formula & system & functional & remark & result \\
\hline
adsorbed Re2 cluster on an α-cristobalite SiO$_{2}$(101) slab with areal densities of 2.4 nm⁻² for OSi(CH3)3 and 2.4 nm⁻² for OH & most stable structure located, not reacted with the substrate & r2SCAN+rVV10 & this method missed its lab check; an atom lies within the surface; may include a change of the surface itself; rests on an intact structure that is metastable against reacting with the surface & per-atom dissociation energy of the supported cluster into isolated adatoms 1.82 eV; ΔE for detaching one adatom to infinite separation on the surface 3.64 eV \\
a 5-atom Ti cluster on bare tetragonal W2N(001), of the β-Mo2N type & lowest form found, unreacted with the surface & r2SCAN+rVV10 & this method missed its lab check; the intact adatom is only metastable; a larger cell may hold a lower, longer shape; rests on an intact structure that is metastable against reacting with the surface; the slab's magnetism may be an artefact; the surface is metastable, as it has a lower form & per-atom dissociation energy of the supported cluster into isolated adatoms 0.42 eV; ΔE for detaching one adatom to infinite separation on the surface 0.38 eV \\
6-atom ruthenium cluster on the bare (110) surface of rutile TiO$_{2}$ & most stable structure located, not reacted with the substrate & DFT (PBEsol) & the same calculation in r2SCAN+rVV10 missed its lab check; the intact adatom is only metastable; depends on the slab's thickness & per-atom dissociation energy of the supported cluster into isolated adatoms 1.95 eV; ΔE for detaching one adatom to infinite separation on the surface 3.13 eV \\
supported 3-atom Mg cluster on bare NiSi(010) (Pnma, shortest axis along b) & most stable structure located, not reacted with the substrate & RPBE & the same calculation in r2SCAN+rVV10 missed its lab check; the thin slab distorts; the surface is metastable, as it has a lower form & per-atom dissociation energy of the supported cluster into isolated adatoms -0.03 eV; ΔE for detaching one adatom to infinite separation on the surface -0.06 eV; excess energy per atom relative to the bulk metal -0.63 eV; energy released per atom on forming the adsorbed cluster from free gas-phase atoms (positive if exothermic) 1.97 eV \\